Simulation summary

| Crystal | System | Functional | Remark | Shortest bond length Al-O [Å] | Longest bond length Al-O [Å] | Bond length Al-N (to the adsorbate) [Å] |
|---|---|---|---|---|---|---|
| amorphous Al2O3 with 7.2 OH groups/nm² | surface Al atom (bonded to 4 O, and to N of the adsorbate; 1.0 Å below the adsorbate-free surface's top heavy atom) beside intact adsorbed Ta(NMe2)5, coverage 0.45 per nm² | r²SCAN+rVV10 | one small patch, and a learned potential made the glass; the surface is metastable, as it has a lower form; partly dissociated, with a bond stretched by over 18%; at best metastable, as a reacted form is lower; a bond of the surface opens | 1.79 | 1.94 | 1.99 |